Within r2SCAN+rVV10 with HSE06 band edges, I-42d CuPN2(100) on top of R-3m Sb2Te3(0001) is found to have a valence band offset of CuPN2 with respect to Sb2Te3 of -1.07 eV and a conduction band offset of CuPN2 with respect to Sb2Te3 of 2.00 eV.
Within HSE06, AgHf2(PO4)3 [R-3c] is found to have a calculated band gap of 5.77 eV.
P6/mmm SrAg5(0001) on P63/mmc Zr(0001) was studied in r2SCAN+rVV10, where its work of separation equals 2.89 J/m^2, its minimum interfacial distance equals 2.92 angstrom and its contact potential difference (CPD) equals -0.144 eV.
Cmcm La3TaO7(001) on top of F-43m BeTe(100) was studied in r2SCAN+rVV10 with HSE06 band edges, where its valence band offset of La3TaO7 with respect to BeTe equals -3.24 eV and its conduction band offset of La3TaO7 with respect to BeTe equals -0.700 eV.
R-3m SrCN2(11-20) on top of Pnma Sr2Si(100) was studied in r2SCAN+rVV10 with HSE06 band edges, where its valence band offset of SrCN2 with respect to Sr2Si equals -2.73 eV and its conduction band offset of SrCN2 with respect to Sr2Si equals 0.886 eV.
I4/m Ti4O5(001) on Fm-3m Cu(111) was studied in r2SCAN+rVV10, where its work of separation equals 2.08 J/m^2, its minimum interfacial distance equals 2.49 angstrom and its contact potential difference (CPD) equals -2.86 eV.
the SiO2(001) (α-cristobalite structure)/Rh(001) interface was studied in r2SCAN+rVV10, where its equilibrium interface separation d_eq equals 1.52 angstrom.
Within r2SCAN+rVV10, Fm-3m Ni(100) on P-4m2 AlGaAs2(001) [zincblende (100)] (remark: this method failed a lab check: work of separation) is found to have a work of separation of 2.56 J/m^2.